{"formula": "C10H8N2S2", "sg": "P21/c", "case": "at p = 6 GPa", "xc": "MGGAC", "theoretical bandgap [eV]": 2.7}
{"formula": "Sc3Y2Ga2N7", "sg": "R3m", "case": "at p = 3 GPa", "xc": "DFT-HSE06", "theoretical bandgap [eV]": 1.4}